At the r2SCAN+rVV10//rev-vdW-DF2 level, the reaction HI* → H* + I* on Ru(0001) precovered with 2.9 CH2CHCH2 per nm² (1.02 nm² cell) (remark: the same calculation in rev-vdW-DF2 missed its lab check on clean surfaces' barriers; any barrier to entering the layer is left out) shows an energy of the activated complex relative to the reactant in the gas phase of -0.68 eV.
According to RPBE//rev-vdW-DF2, H elimination from Mo((CH3)3CN)2(N(CH3)2)2* to Mo((CH3)3CN)2(CH3NCH2)(N(CH3)2)* + H* on the Mo(321) slab precovered by 9.0 NH species per nm² (1.67 nm² cell) (remark: the layer rearranges into a higher form than its reference, and a lower one may exist; the search may have missed a lower arrangement of the layer; any barrier to entering the layer is left out) has an energy of the activated complex relative to the reactant in the gas phase of 1.39 eV.